Computed values

[Pb(H3SiO4)(H2O)3]⁺ in aqueous solution, distorted seesaw, singlet, ligand bound by 1 O, protonated at O ×3; ligand, in any protonation state: silicate by B3LYP-D4/C-PCM with no outer waters -> bond length from Pb to the ligand's O 2.258 Å, shortest bond length from Pb to water 2.527 Å, longest bond length from Pb to water 2.621 Å